* otherwise clean Si(001)-(2×1) surface, reaction F* + H* → HF(g) (recombinative desorption) at facing atoms of two dimer rows (Ge-F and Ge-H), 2.36 nm² surface cell: RPBE//r2SCAN+rVV10 (remark: not checked against measurements; a state with two lone dangling bonds may have a lower, spin-polarized form) overall reaction energy, products separated 0.72 eV, E_rxn, adsorbed final state, no desorption 0.62 eV, energy cost of desorbing the gaseous product from the surface 0.10 eV